DFT results

DFT (r2SCAN) run on NaYCoWO6 [P21], neutral Y-on-Na antisite, 40-atom cell, from the pure elements finished: E_f = -2.42 eV
DFT-PBEsol run on MnCu4In [P63mc], neutral Mn-on-In antisite, 36-atom cell, from the pure elements finished: E_f = 1.27 eV
r2SCAN+rVV10 run on Hg3Zn5S6Se2 [P3m1], neutral Se vacancy (site 1 of 2), 48-atom cell, from the pure elements finished: E_f = 0.58 eV
SevenNet-l3i5 (machine-learned potential) run on YF3 [P-3c1], neutral Li_i center, 24-atom cell, F-rich finished: E_f = 1.01 eV
DFT (r2SCAN) run on SnSi5CGe5 [Pmm2], neutral Vac_Si center (site 1 of 5), 48-atom cell, from the pure elements finished: E_f = 2.64 eV
vdW-DF-C09 run on AgCuIn2Se2Te2 [C2], neutral In_Te center, 32-atom cell, from the pure elements (remark: doubtful: it includes the strain energy of another functional's geometry) finished: E_f = 1.25 eV
MS1 run on MgB2C2 [Pnnm], neutral Vac_Mg center, 60-atom cell, from the pure elements (remark: doubtful: it includes the strain energy of another functional's geometry) finished: E_f = 2.88 eV
r2SCAN+SOC run on SrSi2-type BaSi2, neutral Ag_i center, 48-atom cell, Ba-rich (remark: doubtful: it includes the strain energy of another functional's geometry) finished: E_f = 2.49 eV
hybrid DFT (HSE06) run on Cu3VS2Te2 [Cmm2], neutral Cu_S center, 32-atom cell, from the pure elements (remark: doubtful: it includes the strain energy of another functional's geometry) finished: E_f = 3.66 eV
MACE-MPA-0 (machine-learned potential) run on ThPtIn [P-62m], neutral Pt_Th center, 27-atom cell, from the pure elements finished: E_f = 1.90 eV
DFT-PBEsol run on K2AgVCl6 [P-3m1], neutral Ag_K center, 30-atom cell, from the pure elements finished: E_f = 3.61 eV
DFT-PBEsol run on Zr3CuAl3Ge2 [P-62m], neutral Al-on-Ge antisite, 27-atom cell, from the pure elements finished: E_f = 0.73 eV